Calculated properties

## Fr1 O2 Y1 (P63/mmc, No. 194), F_{O}, 1 in 16
PBEsol results
remark: doubtful: the cell isn't fully relaxed
ΔE_sub: 0.16 eV

## MgCdZn2O4 (Pmm2), Hg substituting for Zn, 1 in 8
SCAN+rVV10 results
remark: doubtful: it includes the strain energy of another functional's geometry
ΔE_sub: 2.91 eV